bixbyite In2O3, zinc-on-indium substitution adjacent to a gallium-on-indium substitution (ZnIn–GaIn), charge 0, spin 1/2, on the In site with 6 O at a mean 2.18 Å and the In site with 6 O at a mean 2.19 Å, about C1 symmetry, nucleus: In with 6 O at 2.13 to 2.21 Å, 2.21 Å from the atom with the most spin
functional: PBEsol on HSE06 geometries
remark: a lower, rearranged state exists
e²Qq/h of ¹¹⁵In: -122 MHz
Voronoi spin population of the atom: -0.006 electrons